Simulation summary

the first intermediate in the aqueous cleavage of the Si-B bond of Si(OH)3-BH3⁻ (a cluster model of boron-doped silicon) by water (3 further explicit waters, in pure water, direct path with no adduct; at this point: with the bond whole) was studied in B3LYP-D4/C-PCM, where its Si-B distance (bond to the leaving group) equals 2.161 Å.

Within HSE06 hybrid DFT, amorphous InGaZnO4 containing an O_i defect (mean over sites) (remark: a learned potential made the glass; not checked against measurements, and a related check on crystals missed) is found to have a transition level above valence band (0/-2) of 1.48 eV.